Relaxed structures from a DFT study of a free-standing 2.91 nm thick (110) film of OsSi (Pm-3m); 14 atomic layers

They can include metastable forms, forms that only their symmetry keeps from distorting, and reference structures, such as a clean host or a free molecule. Many lattices were held, and may come from another functional.

A film (14 Os and 14 Si atoms), relaxed in PBEsol:
28
Lattice="2.9396 0 0 0 4.1573 0 0 0 42" pbc="T T F"
Si 1.47 2.079 7.411
Os 0 0 7.584
Si 1.47 0 9.526
Os 0 2.079 9.615
Si 1.47 2.079 11.629
Os 0 0 11.659
Si 1.47 0 13.709
Os 0 2.079 13.736
Os 0 0 15.809
Si 1.47 2.079 15.793
Si 1.47 0 17.877
Os 0 2.079 17.885
Os 0 0 19.963
Si 1.47 2.079 19.96
Si 1.47 0 22.04
Os 0 2.079 22.037
Os 0 0 24.115
Si 1.47 2.079 24.123
Si 1.47 0 26.207
Os 0 2.079 26.191
Os 0 0 28.264
Si 1.47 2.079 28.291
Os 0 2.079 30.341
Si 1.47 0 30.371
Os 0 0 32.385
Si 1.47 2.079 32.474
Os 0 2.079 34.416
Si 1.47 0 34.589

A film (14 Os and 14 Si atoms), relaxed in r2SCAN:
28
Lattice="2.9396 0 0 0 4.1573 0 0 0 42" pbc="T T F"
Si 1.47 2.079 7.426
Os 0 0 7.574
Si 1.47 0 9.521
Os 0 2.079 9.613
Si 1.47 2.079 11.63
Os 0 0 11.658
Si 1.47 0 13.708
Os 0 2.079 13.738
Os 0 0 15.811
Si 1.47 2.079 15.792
Si 1.47 0 17.875
Os 0 2.079 17.885
Os 0 0 19.962
Si 1.47 2.079 19.959
Si 1.47 0 22.041
Os 0 2.079 22.038
Os 0 0 24.115
Si 1.47 2.079 24.125
Si 1.47 0 26.208
Os 0 2.079 26.189
Os 0 0 28.262
Si 1.47 2.079 28.292
Os 0 2.079 30.342
Si 1.47 0 30.37
Os 0 0 32.387
Si 1.47 2.079 32.479
Os 0 2.079 34.426
Si 1.47 0 34.574
